crystal	case	functional	remark	¹⁷O quadrupole coupling constant (C_Q) [MHz]
amorphous In-Ga-O with In:Ga = 3:1	O atom (bonded to 2 In and 1 Ga; 2.56 Å from the defect) at interstitial H (charge -1; as H on metal; nearest metals In at 1.8 Å, In at 2.0 Å, Ga at 2.9 Å, In at 3.1 Å and In at 3.3 Å)	LAK on r2SCAN geometries	such values missed their lab check; a learned potential made the glass; usually not the lowest form at this charge	4.33
amorphous Ga-Zn-O with Ga:Zn = 1:5	O atom (bonded to 3 Zn; 3.39 Å from the defect) at interstitial H (charge +1; as a hydroxyl; nearest metals Zn at 2.3 Å, Zn at 2.3 Å, Zn at 2.4 Å, Zn at 2.6 Å and Zn at 2.9 Å)	LAK on r2SCAN geometries	such values missed their lab check; a learned potential made the glass	2.71
amorphous In-Ga-Zn oxide (In:Ga:Zn = 4:1:1)	O atom (bonded to 3 In; to 4 In without the defect; 1.56 Å from the defect) at interstitial H (charge +1; as a hydroxyl; nearest metals Zn at 2.4 Å, Ga at 2.5 Å, In at 2.6 Å, In at 2.8 Å and In at 2.9 Å)	LAK on r2SCAN geometries	such values missed their lab check; a learned potential made the glass	2.43
amorphous In-Zn-O with In:Zn = 2:1	O atom (bonded to 3 In and 1 Zn; 2.84 Å from the defect) at interstitial H (charge -1; as H on metal; nearest metals Zn at 1.6 Å, Zn at 1.8 Å, Zn at 2.9 Å, In at 2.9 Å and In at 3.1 Å)	LAK on r2SCAN geometries	such values missed their lab check; a learned potential made the glass; usually not the lowest form at this charge	-3.08